Simulation summary

r²SCAN run on BaLaCu2Sb2 [P-6m2] finished: magnetization M = 0.00 Bohr magnetons per atom
GGA-PBEsol run on trigonal Ba2Pd4Sb2S [#164] finished: magnetization M = 0.00 Bohr magnetons per atom
r²SCAN run on SiN2 [Pa-3] finished: magnetization M = 0.00 Bohr magnetons per atom
r2SCAN+U run on rhombohedral NiThF6 [#148] (remark: the magnetic order is undecided) finished: magnetization M = 0.25 Bohr magnetons per atom
r²SCAN run on hexagonal Zr6ZnBi2 [#189] finished: magnetization M = 0.00 Bohr magnetons per atom
r²SCAN run on tetragonal SrZn4 [#139] finished: magnetization M = 0.00 Bohr magnetons per atom
r²SCAN run on tetragonal PdPtZn6 [#123] finished: magnetization M = 0.00 Bohr magnetons per atom
r²SCAN run on cubic NaAg [#221] finished: magnetization M = 0.00 Bohr magnetons per atom
r2SCAN+rVV10 run on rhombohedral NaTlCl3 [#146] finished: magnetization M = 0.00 Bohr magnetons per atom
rev-vdW-DF2 run on rhombohedral SnSeS [#166] finished: magnetization M = 0.00 Bohr magnetons per atom
r2SCAN+rVV10 run on tetragonal Hf8TiSi7O32 [#121] finished: magnetization M = 0.00 Bohr magnetons per atom
r2SCAN+D4 run on rhombohedral Cd3SCl4 [#160] finished: magnetization M = 0.00 Bohr magnetons per atom
r2SCAN+rVV10 run on tetragonal TlTe2 [#123] finished: magnetization M = 0.00 Bohr magnetons per atom
GGA-PBEsol run on tetragonal AuGa8 [#139] finished: magnetization M = 0.00 Bohr magnetons per atom
r²SCAN run on RuB8O6 [P-3] finished: magnetization M = 0.00 Bohr magnetons per atom
r2SCAN+rVV10 run on orthorhombic ZnAu2BrCl3 [#46] finished: magnetization M = 0.00 Bohr magnetons per atom
GGA-PBEsol run on triclinic Na2(NO2)(NO3) [#1] finished: magnetization M = 0.00 Bohr magnetons per atom
r2SCAN+rVV10 run on tetragonal Rb2MnCl4 [#139] finished: magnetization M = 0.00 Bohr magnetons per atom
GGA-PBE run on L12 TiCo3 [#221] finished: magnetization M = 0.68 Bohr magnetons per atom
r2SCAN+rVV10 run on Au2BrCl [Pmmn] finished: magnetization M = 0.00 Bohr magnetons per atom
r²SCAN run on hexagonal Ca2Mg3Ag [#194] finished: magnetization M = 0.00 Bohr magnetons per atom
GGA-PBE run on monoclinic Ta2B2O7(C2O4) [#8] finished: magnetization M = 0.00 Bohr magnetons per atom
HSE06+D3 run on trigonal Hg3AsBr3 [#164] finished: magnetization M = 0.00 Bohr magnetons per atom
r²SCAN run on tetragonal ScVSi [#129] (remark: the magnetic order is undecided) finished: magnetization M = 0.20 Bohr magnetons per atom
r2SCAN+rVV10 run on orthorhombic BaBiO2I [#63] finished: magnetization M = 0.00 Bohr magnetons per atom
r²SCAN run on tetragonal RaBaN2H2 [#109] finished: magnetization M = 0.00 Bohr magnetons per atom
r²SCAN run on hexagonal CsBaSb [#194] finished: magnetization M = 0.00 Bohr magnetons per atom
r²SCAN run on rhombohedral Sn3(PO4)F3 [#146] finished: magnetization M = 0.00 Bohr magnetons per atom
r²SCAN run on trigonal NaTaSeS [#156] finished: magnetization M = 0.00 Bohr magnetons per atom
r²SCAN run on orthorhombic ScTeCl [#59] finished: magnetization M = 0.00 Bohr magnetons per atom
r²SCAN run on monoclinic Ca2ThS3 [#12] finished: magnetization M = 0.00 Bohr magnetons per atom
r²SCAN run on monoclinic CsScTe3 [#14] finished: magnetization M = 0.00 Bohr magnetons per atom